DFT results

r²SCAN+rVV10 predicts that the (11-20) facet of Mg5TeSe3S in R3m, no. 160 has a surface energy of 0.9 J m⁻².
RPBE predicts that the (0001) surface of Mg2Ti3Pt23 in R-3m (slab: large) has a hydrogen adsorption energy calculated with the RPBE functional of -0.43 eV, an energy of adsorption of OH (GGA-RPBE) of 1.00 eV and a RPBE adsorption energy of H relative to that of OH of -1.43 eV.